- In-Ga-Zn oxide (amorphous, 1:2:1 metal atomic ratio), Ga atom (bonded to 4 O; 3.64 Å from the defect) at an O vacancy (charge 0; the missing O was bonded to 1 In and 2 Ga; nearest metals Ga at 1.4 Å, Ga at 1.5 Å, In at 3.3 Å, In at 3.4 Å and Ga at 3.5 Å): HSE06 on r²SCAN geometries (remark: such values missed their lab check; a learned potential made the glass; includes a lasting rearrangement of the glass) quadrupole coupling C_Q of ⁷¹Ga -24.9 MHz
- non-crystalline In-Ga oxide of metal composition In:Ga = 1:1, Ga atom (bonded to 4 O at 1.82 to 1.95 Å), quenched sample no. 8, free of defects: r2SCAN (remark: such values missed their lab check; a learned potential made the glass) quadrupole coupling C_Q of ⁷¹Ga 14.3 MHz, field-gradient asymmetry η 0.77
- non-crystalline In-Ga oxide of metal composition In:Ga = 1:2, Ga atom (bonded to 4 O at 1.82 to 1.96 Å), quenched sample no. 8, free of defects: r2SCAN (remark: such values missed their lab check; a learned potential made the glass) quadrupole coupling C_Q of ⁷¹Ga 25.0 MHz, field-gradient asymmetry η 0.59
- a-InGaZnO4 (cooling rate 3 K/ps), Ga atom (bonded to 4 O; 3.23 Å from the defect) at interstitial H (charge -1; as H on metal; nearest metals In at 1.8 Å, Zn at 2.5 Å, Ga at 2.9 Å, In at 3.1 Å and Ga at 3.1 Å): r2SCAN (remark: such values missed their lab check; a learned potential made the glass; usually not the lowest form at this charge; includes a lasting rearrangement of the glass) quadrupole coupling C_Q of ⁷¹Ga -13.2 MHz, field-gradient asymmetry η 0.33
- In-Ga-Zn oxide (amorphous, 1:4:1 metal atomic ratio), Ga atom (bonded to 5 O and 1 H; to 6 O without the defect; 1.93 Å from the defect) at an O vacancy holding one H (charge -1; as H on metal; the missing O was bonded to 1 In and 3 Ga; nearest metals Ga at 1.8 Å, Ga at 2.0 Å, In at 2.5 Å, Ga at 2.5 Å and Ga at 3.1 Å): r2SCAN (remark: such values missed their lab check; a learned potential made the glass; metals trap two of the electrons, and in HSE06 such forms are almost never as stable as charge +1) quadrupole coupling C_Q of ⁷¹Ga -9.3 MHz, field-gradient asymmetry η 0.63
- non-crystalline Ga-Zn oxide of metal composition Ga:Zn = 2:1, Ga atom (bonded to 4 O; 3.80 Å from the defect) at an O vacancy holding two H (charge +2; as one H on metal and a hydroxyl; the missing O was bonded to 2 Ga and 1 Zn; nearest metals Zn at 1.7 Å, Ga at 1.8 Å, Ga at 3.1 Å, Ga at 3.3 Å and Ga at 3.3 Å): LAK on r²SCAN geometries (remark: such values missed their lab check; a learned potential made the glass; includes a lasting rearrangement of the glass) quadrupole coupling C_Q of ⁷¹Ga 16.6 MHz
- non-crystalline Ga-Zn oxide of metal composition Ga:Zn = 5:1, Ga atom (bonded to 4 O at 1.83 to 1.89 Å), quenched sample no. 6, free of defects: r2SCAN (remark: such values missed their lab check; a learned potential made the glass) quadrupole coupling C_Q of ⁷¹Ga 27.2 MHz, field-gradient asymmetry η 0.44
- non-crystalline Ga-Zn oxide of metal composition Ga:Zn = 1:1, Ga atom (bonded to 4 O; 3.68 Å from the defect) at an O vacancy (charge +2; the missing O was bonded to 2 Ga and 1 Zn; nearest metals Ga at 2.0 Å, Ga at 2.1 Å, Zn at 2.1 Å, Ga at 2.2 Å and Ga at 3.2 Å): HSE06 on r²SCAN geometries (remark: such values missed their lab check; a learned potential made the glass; includes a lasting rearrangement of the glass) quadrupole coupling C_Q of ⁷¹Ga -14.6 MHz